Compound; Symmetry; Functional; Result
Hf3P4; P-3m1; r2SCAN+rVV10; mean atomic volume 19 A^3/atom
rhombohedral Cs9 In5 O26 Si7; R3; r2SCANh; "calculated E_g (direct) 1.74 eV; density ρ 4.81 g/cm^3; energy above the convex hull of competing phases 102 meV atom⁻¹"